First-principles data

When the ring-opening step cyclo[CCCH2CH2CH(O)CCHCH]* -> CHCHCCH(O)CH2CH2CC* on the Ir(100) surface is calculated with harmonic transition-state theory on r2SCAN+rVV10//rev-vdW-DF2 (remark: the same calculation in rev-vdW-DF2 missed its lab check on barriers), the base-10 logarithm of the forward reaction rate constant in s⁻¹ at 200 °C is 4.8, the base-10 logarithm of the forward reaction rate constant in s⁻¹ at 300 °C is 6.3, the base-10 logarithm of the forward reaction rate constant in s⁻¹ at 400 °C is 7.4 and the lg(k_rev/s⁻¹) at 300 °C is -3.1.
We ran harmonic transition-state theory on RPBE//rev-vdW-DF2 on the reaction Ru(chd)(CO)3* → Ru(CO)3* + chd* on Ru(10-15) precovered with 5.9 CO per nm² (1.69 nm² cell, chd: 1,3-cyclohexadiene) (remark: the barrier may be far too high, as the path may not begin at the reactant's lowest pose; may be too fast, as any rise to the separated fragments isn't counted; DFT didn't follow the whole path) and found that its base-10 logarithm of the forward reaction rate constant in s⁻¹ at 200 °C is -7.0, its base-10 logarithm of the forward reaction rate constant in s⁻¹ at 300 °C is -3.2 and its base-10 logarithm of the forward reaction rate constant in s⁻¹ at 400 °C is -0.6.
When the decomposition of surface-bound CH2NH to surface-bound CH2 and NH on aluminum-terminated Ni2Al3(10-11) is calculated with harmonic transition-state theory on optB88-vdW//rev-vdW-DF2 (remark: the same calculation in rev-vdW-DF2 missed its lab check on barriers), the base-10 logarithm of the forward reaction rate constant in s⁻¹ at 200 °C is 0.3, the base-10 logarithm of the forward reaction rate constant in s⁻¹ at 300 °C is 2.7, the base-10 logarithm of the forward reaction rate constant in s⁻¹ at 400 °C is 4.4, the log10 of the reverse reaction rate per site in s⁻¹ at unit coverages and 300 °C is -6.0 and the log10 of the probability of reaction per surface impingement from the gas at 300 °C is 0.0.
When the reaction MoO2(acac)2* + O* → MoO2(CH3C(O)CC(CH3)O)(acac)* + OH* on Mo(110) precovered with 9.1 O per nm² (1.75 nm² cell, acac: acetylacetonate) is calculated with harmonic transition-state theory on r2SCAN+rVV10//rev-vdW-DF2 (remark: the same calculation in rev-vdW-DF2 missed its lab check on clean surfaces' barriers; may be too fast, as any rise to the separated fragments isn't counted), the log10 of the forward rate constant in s⁻¹ at 200 °C, per site at unit coverages is -3.7, the log10 of the forward rate constant in s⁻¹ at 300 °C, per site at unit coverages is -0.8 and the log10 of the forward rate constant in s⁻¹ at 400 °C, per site at unit coverages is 1.2.
When the reaction Si2H6* → SiH3SiH2* + H* on Rh(111) precovered with 1.3 hfac per nm² (1.57 nm² cell, hfac: hexafluoroacetylacetonate) is calculated with harmonic transition-state theory on r2SCAN+rVV10//rev-vdW-DF2 (remark: the same calculation in rev-vdW-DF2 missed its lab check on clean surfaces' barriers; it may split as it lands; no saddle was found on the path; the slab's lower magnetic state isn't used; further bonds break past the saddle), the base-10 logarithm of the forward reaction rate constant in s⁻¹ at 200 °C is 12.9, the base-10 logarithm of the forward reaction rate constant in s⁻¹ at 300 °C is 13.0 and the base-10 logarithm of the forward reaction rate constant in s⁻¹ at 400 °C is 13.1.
We ran harmonic transition-state theory on optB88-vdW//rev-vdW-DF2 on SiH3CH3(ads) → CH3(ads) + SiH3(ads) on Si-terminated MoSi2(112) (tetragonal phase) precovered with 12.1×10¹⁴ O atoms/cm² (surface cell area 1.24 nm²) (remark: the same calculation in rev-vdW-DF2 missed its lab check on clean surfaces' barriers; the surface itself rearranges; the layer has a lower arrangement that the search missed; may include a further rebuilding of the surface; only an estimate, as no saddle converged) and found that its base-10 logarithm of the forward reaction rate constant in s⁻¹ at 200 °C is -4.6, its base-10 logarithm of the forward reaction rate constant in s⁻¹ at 300 °C is -2.0 and its base-10 logarithm of the forward reaction rate constant in s⁻¹ at 400 °C is -0.1.
When the reaction Si3H8* → SiH3SiHSiH3* + H* on Ni/Si-terminated NiSi(111) precovered with 1.9 (Cp) per nm² (surface cell area 1.54 nm²) is calculated with harmonic transition-state theory on r2SCAN+rVV10//rev-vdW-DF2 (remark: the same calculation in rev-vdW-DF2 missed its lab check on clean surfaces' barriers; the saddle has no imaginary mode on a rigid slab; getting through the layer probably has a higher barrier), the base-10 logarithm of the forward reaction rate constant in s⁻¹ at 200 °C is 13.0, the base-10 logarithm of the forward reaction rate constant in s⁻¹ at 300 °C is 12.8, the base-10 logarithm of the forward reaction rate constant in s⁻¹ at 400 °C is 12.6, the log10 of the reverse reaction rate per site in s⁻¹ at unit coverages and 300 °C is -0.2 and the log10(sr) at 300 °C, with sr the reactive sticking coefficient without blocking by the layer is 0.0.
We ran harmonic transition-state theory on RPBE//rev-vdW-DF2 on the reaction AlH3(N(CH3)3)* → AlH3* + N(CH3)3* on Al/Ni-terminated NiAl(110) precovered with 2.4 dmap per nm² (1.64 nm² cell, dmap: 1-dimethylamino-2-propoxide) (remark: the layer has a lower arrangement that the search missed; the barrier may be far too high, as the path may not begin at the reactant's lowest pose; may be too fast, as any rise to the separated fragments isn't counted) and found that its base-10 logarithm of the forward reaction rate constant in s⁻¹ at 200 °C is -2.3, its base-10 logarithm of the forward reaction rate constant in s⁻¹ at 300 °C is 0.3 and its base-10 logarithm of the forward reaction rate constant in s⁻¹ at 400 °C is 2.1.